electron-impact dissociative attachment of LuH2 gas forming LuH and H⁻
functional: CCSD(T)//ωB97X-D3(BJ)
remark: not checked against measurements
thermochemical threshold at 0 K: 1.44 eV

non-crystalline Al2O3 with 7.2 surface OH groups per square nanometer, reaction TiCl4 → TiCl3* + Cl*, A = 1.11 nm², P = 10 Pa
functional: transition-state theory on r2SCAN+rVV10
remark: this method missed its lab check on sticking probabilities; an unconfirmed saddle; one patch of a glass that a learned potential made; other bonds change too; the saddle may be that of another motion; the slab has a lower form; with estimated vibrations
log10 of the forward prefactor in s⁻¹ at 250 °C, with the adsorbed state as the initial state: 12.1
log10 of the surface reaction rate constant relative to the adsorbed state, k in s⁻¹, T = 250 °C: 8.6

aqueous HF + H3PO4 etch step that breaks the Si-O bond of the SiO2 model cluster Si(OSiH3)(OH)2-OSiH3, 1 M pre-complexed etchant, +3 explicit H2O, associative route
functional: ωB97M-V/SMD//B3LYP-D4
remark: this method missed its lab check
Gibbs energy change ΔG for forming the prereaction complex from the separated reactants at 25 °C: 30.5 kJ mol⁻¹
free energy of TS1 (Si–F formation with H transfer) relative to the isolated reactants at 25 °C: 60.5 kJ mol⁻¹
Gibbs free energy at 25 °C of adduct intermediate Int1 referenced to the infinitely separated reactants: 47.6 kJ mol⁻¹
G_rel of intermediate 2 (adduct, 25 °C, reference: reactants at infinite separation): 42.3 kJ mol⁻¹
ΔG(separated reactants → Si-O cleavage TS3) at 25 °C: 45.2 kJ mol⁻¹
free energy of the product complex with respect to the isolated reactants at 25 °C: 29.5 kJ mol⁻¹

gaseous SnF4(C2H4)⁻, doublet, anion of: (ethylene)tetrafluorotin
functional: ωB97X-D3(BJ)
shortest Sn–F bond length (central atom to ligand): 1.937 Å
longest centre–ligand distance r_max(Sn–F): 1.989 Å
shortest Sn–C bond length (central atom to ligand): 2.173 Å
longest centre–ligand distance r_max(Sn–C): 2.967 Å
smallest C2H4-Sn-F angle: 90 degrees
largest C2H4-Sn-F angle: 140 degrees

the gas-phase ligand exchange Pt(CH3)2(cod) + AlH3 → PtH(CH3)(cod) + AlH2(CH3), cod: 1,5-cyclooctadiene
functional: r2SCAN-D4//ωB97X-D3(BJ)
remark: not checked against measurements
298 K reaction enthalpy: -41.1 kJ mol⁻¹

the reaction Mo(C2H5)F2* → Mo(C2H5)F* + F* on Mo(110)
functional: RPBE//rev-vdW-DF2
remark: the saddle has no imaginary mode on a rigid slab
activation barrier relative to the adsorbed reactant: 0.53 eV

HF2⁻ attack on Si(GeH3)(SiH3)2–H (molecular model of SiGe) in water with rupture of the Si–H bond, 3 extra explicit H2O, [etchant] = 1 M, direct route, no adduct
functional: r2SCAN-D4/SMD//B3LYP-D4
remark: this method missed its lab check
overall free-energy barrier ΔG‡ (25 °C, largest climb from the reactants or any earlier minimum): 85.6 kJ mol⁻¹
decadic logarithm of the Eyring–Polanyi rate per bond in s⁻¹ at 25 °C with etchant at 1 mol dm⁻³: -2.2

single-layer SnS sheet with the SnS-type lattice, ε_zigzag = +4%, armchair axis fixed, relaxed from a polar configuration
functional: HSE06 on r2SCAN+rVV10 geometries
remark: not checked against measurements
in-plane component of the 2D polarization: 324 pC/m
metal-ion effective charge averaged over its polar off-centering: 4.0 e